- Cs2Al2Sb2S in #12: PBEsol transverse sound velocity vt of the polycrystalline aggregate 1.870 km s⁻¹, Debye temperature (elastic) 192.3 K
- Sn3Ge3S3Te2Se in #8: PET-MAD-S 1.6 (machine-learned potential) transverse sound velocity vt of the polycrystalline aggregate 1.802 km s⁻¹, Debye temperature (elastic) 199.4 K